[r²SCAN] Au3P11 (space group Cm): electron occupation of the 5d subshell per gold atom = 9.6, centroid of the occupied Au 5d PDOS (E_VBM = 0) = -4.67 eV, electron occupation of the 3p subshell per phosphorus atom = 3.4, centroid of the occupied P 3p PDOS (E_VBM = 0) = -5.14 eV
[r2SCAN+rVV10] monoclinic KInGa2I4 (space group P2/m, monoclinic): electron occupation of the 3p subshell per potassium atom = 6.0, centroid of the occupied K 3p PDOS (E_VBM = 0) = -14.21 eV, electron occupation of the 5s subshell per indium atom = 1.9, centroid of the occupied In 5s PDOS (E_VBM = 0) = -3.38 eV, electron occupation of the 5p subshell per indium atom = 1.0, electron occupation of the 4s subshell per gallium atom = 2.0
[r²SCAN] orthorhombic Sr2Ga3Ge (space group Fmmm, orthorhombic): electron occupation of the 4s subshell per gallium atom = 1.1, barycentre of the filled part of the Ga 4s band referenced to the Fermi energy = -6.91 eV, electron occupation of the 4p subshell per gallium atom = 2.6, barycentre of the filled part of the Ga 4p band referenced to the Fermi energy = -2.56 eV, electron occupation of the 4s subshell per germanium atom = 1.3, barycentre of the filled part of the Ge 4s band referenced to the Fermi energy = -8.90 eV
[r²SCAN] rhombohedral ordered Na0.5Li2.5Sn2 (space group R3m, rhombohedral): electron occupation of the 5s subshell per tin atom = 1.5, barycentre of the filled part of the Sn 5s band referenced to the Fermi energy = -7.27 eV, electron occupation of the 5p subshell per tin atom = 3.2, barycentre of the filled part of the Sn 5p band referenced to the Fermi energy = -2.30 eV
[r²SCAN] monoclinic PtIn2 (space group C2/m, monoclinic): electron occupation of the 5d subshell per platinum atom = 9.0, barycentre of the filled part of the Pt 5d band referenced to the Fermi energy = -3.51 eV, electron occupation of the 5s subshell per indium atom = 1.1, barycentre of the filled part of the In 5s band referenced to the Fermi energy = -5.61 eV, electron occupation of the 5p subshell per indium atom = 1.9, barycentre of the filled part of the In 5p band referenced to the Fermi energy = -3.79 eV
[r²SCAN] KEu(SO4)F (space group P-1): electron occupation of the 3p subshell per potassium atom = 6.0, centroid of the occupied K 3p PDOS (E_VBM = 0) = -15.69 eV, electron occupation of the 5d subshell per europium atom = 0.7, centroid of the occupied Eu 5d PDOS (E_VBM = 0) = -7.62 eV, electron occupation of the 4f subshell per europium atom = 7.0, centroid of the occupied Eu 4f PDOS (E_VBM = 0) = -0.11 eV
[r²SCAN] orthorhombic CoRh2Se2 (space group Ibam, orthorhombic): electron occupation of the 3d subshell per cobalt atom = 7.9, barycentre of the filled part of the Co 3d band referenced to the Fermi energy = -2.13 eV, electron occupation of the 4d subshell per rhodium atom = 8.3, barycentre of the filled part of the Rh 4d band referenced to the Fermi energy = -2.52 eV, electron occupation of the 4p subshell per selenium atom = 4.2, barycentre of the filled part of the Se 4p band referenced to the Fermi energy = -5.41 eV
[r²SCAN] tetragonal HfSe (space group I4_1md, tetragonal): electron occupation of the 5d subshell per hafnium atom = 3.2, barycentre of the filled part of the Hf 5d band referenced to the Fermi energy = -3.55 eV, electron occupation of the 4p subshell per selenium atom = 4.4, barycentre of the filled part of the Se 4p band referenced to the Fermi energy = -5.79 eV
[r²SCAN] orthorhombic NbWIrPt (space group Pmmm, orthorhombic): electron occupation of the 4d subshell per niobium atom = 4.2, barycentre of the filled part of the Nb 4d band referenced to the Fermi energy = -3.02 eV, electron occupation of the 5d subshell per tungsten atom = 4.9, barycentre of the filled part of the W 5d band referenced to the Fermi energy = -2.86 eV, electron occupation of the 5d subshell per iridium atom = 7.9, barycentre of the filled part of the Ir 5d band referenced to the Fermi energy = -3.48 eV
[r²SCAN] orthorhombic CaAgGe2 (space group Pnma, orthorhombic): electron occupation of the 4d subshell per silver atom = 9.8, barycentre of the filled part of the Ag 4d band referenced to the Fermi energy = -5.24 eV, electron occupation of the 4s subshell per germanium atom = 1.5, barycentre of the filled part of the Ge 4s band referenced to the Fermi energy = -8.72 eV, electron occupation of the 4p subshell per germanium atom = 3.3, barycentre of the filled part of the Ge 4p band referenced to the Fermi energy = -3.04 eV
[r2SCAN+U] monoclinic Rb2PuO2Cl4 (space group C2/m, monoclinic): electron occupation of the 4p subshell per rubidium atom = 6.0, centroid of the occupied Rb 4p PDOS (E_VBM = 0) = -8.61 eV, electron occupation of the 6d subshell per plutonium atom = 1.7, centroid of the occupied Pu 6d PDOS (E_VBM = 0) = -3.03 eV, electron occupation of the 5f subshell per plutonium atom = 4.9, centroid of the occupied Pu 5f PDOS (E_VBM = 0) = -2.02 eV
[r2SCAN+rVV10] monoclinic C20H30Se (space group C2, monoclinic): electron occupation of the 2p subshell per carbon atom = 3.2, electron occupation of the 1s subshell per hydrogen atom = 0.7, centroid of the occupied H 1s PDOS (E_VBM = 0) = -5.17 eV, electron occupation of the 4p subshell per selenium atom = 4.1, centroid of the occupied Se 4p PDOS (E_VBM = 0) = -1.78 eV